r2SCAN with semicore states predicts that a Ga atom (bonded to 4 O at 1.81 to 1.90 Å) (the lower in coupling of 2 such) in amorphous In-Ga-Zn oxide (In:Ga:Zn = 2:2:1) (defect-free, quenched sample 1) (remark: such values missed their lab check; a learned potential made the glass) has a ⁷¹Ga quadrupolar coupling constant C_Q of -17.7 MHz. r2SCAN + Landauer transport predicts that the Σ51 (117)[1-10] symmetric tilt grain boundary in fluorite NiSi2 (remark: this method missed its lab check on pure metals' clean boundaries; a lower structure may exist; may depend on the cell's size; may not be converged) has an AR of 5.61 fΩ m², a mean electron reflectance of 74.4 % and a Landauer conductance per unit cross-sectional area of 0.1326 ×10¹⁵ S/m². r²SCAN predicts that an O atom (bonded to 2 Ga and 1 Zn; 3.04 Å from the defect) at an O vacancy (charge +2; the missing O was bonded to 1 In, 1 Ga and 2 Zn; nearest metals Zn at 2.4 Å, In at 2.4 Å, Zn at 2.6 Å, Ga at 2.8 Å and Ga at 3.6 Å) in a-In–Ga–Zn–O with cation ratio In:Ga:Zn = 1:1:2 (remark: such values missed their lab check; a learned potential made the glass; includes a lasting rearrangement of the glass) has a ¹⁷O C_Q of 5.54 MHz and a quadrupolar asymmetry of 0.69. LAK predicts that La2InSi2 (Pbam, #55) (r2SCAN-optimized geometry with lattice parameters c < a < b) has a resistivity–mean free path product for transport along a, constant-λ approximation of 65.4 ×10⁻¹⁶ Ω m², a b-axis ρ₀λ figure of merit in the constant-mean-free-path approximation of 46.7 ×10⁻¹⁶ Ω m², a ρ₀λ product along c (constant mean free path approximation) of 18.0 ×10⁻¹⁶ Ω m² and a resistivity times electron mean free path (same λ for all states, from the directional mean of the conductivity) of 32.5 ×10⁻¹⁶ Ω m². ωB97M-V//ωB97X-D3(BJ) gives the gas-phase dissociation TiF4(PH3)⁺ (in loosely held pieces) → TiF4⁺ + PH3 (remark: not checked against measurements) an energy change on dissociation at 0 K of 4.90 eV. r2SCAN+rVV10 predicts that the reaction AsH3(g) → AsH2* + H* (dissociative adsorption) at the two atoms of the upper terrace's last dimer (bare Si and bare Si) on otherwise hydrogen-terminated Si(001) 2x1 surface with rebonded SB-type steps (slab model with a 4.73 nm² lateral cell) has an As–Si distance for the bond formed in the reaction, in the product of 2.39 angstrom and a H–Si distance for the bond formed in the reaction, in the product of 1.50 angstrom. PBEsol ΔSCF on r2SCAN+rVV10 geometries gives a C atom (bonded to 2 H, O and C; one of 5 alike) of intact adsorbed Ta(OEt)5 on α-cristobalite SiO2(101) with 4.9 single silanols per nm² (coverage 0.61 per nm²) (remark: not checked against measurements) a core-level C 1s binding-energy shift (relative to C bonded to 2 H, O and C in gaseous Ta(OEt)5) of -0.36 eV. r2SCAN+rVV10//rev-vdW-DF2 predicts that the dissociation of adsorbed Ir(CH2CHCH) into adsorbed Ir and adsorbed CH2CHCH on the mixed Al/Ir-terminated IrAl(110) surface (remark: this method puts whole depositions too far uphill) has a ΔE_r (each adsorbed species calculated separately) of 1.03 eV. HISS gives Ge_Zn with added H near the a-HfO2/a-InGaZn4O7 interface (d_int = 2.3 Å (in a-InGaZn4O7, from interface #1)) (remark: one site in one model; not checked against measurements) a passivation energy with respect to molecular H2 for E_F at midgap of amorphous InGaZn4O7 (exothermic < 0) of -2.07 eV. r2SCAN+rVV10 predicts that a free-standing HfO2 slab (parent phase: polar orthorhombic Pca21, orientation: (100), cation layers: 6) (polar axis along c, 1 HCl adsorbed on each surface per 25 Å² cell) (remark: not checked against measurements; sensitive to the arrangement of H; the k-mesh can miss a band edge) has an average ionization potential of the two surfaces of 7.76 eV, a depth of the conduction band minimum below the vacuum level, averaged over both faces of 3.46 eV and a calculated E_gap (counting any surface states) of 4.30 eV. r2SCAN-D4//PBE0-D3(BJ) predicts that the gas-phase reaction Pb(NEtMe)2 → Pb(NEtMe) + NEtMe (remark: not checked against measurements) has a reaction enthalpy for bond cleavage at 298 K of 171.6 kJ/mol. rev-vdW-DF2//r2SCAN+rVV10 predicts that the reaction N-AlMe(OiPr)* + N → N-Al(OiPr)(CH2)* + NH (hydrogen abstraction by a radical; following N-H* + AlMe2(OiPr) → N-AlMe(OiPr)* + CH4; the grafted Al is bonded to one N and one NH2 of the surface) on AlN(10-10), with one NH2 on each top Al and one H on each top N (0.93 nm² cell) (remark: not checked against measurements) has a reaction energy with reactants and products at infinite separation of 0.67 eV, a reaction energy ΔE from non-interacting reactants to adsorbed products, desorption not included of 0.46 eV and a ΔE for desorption of the volatile product of 0.21 eV.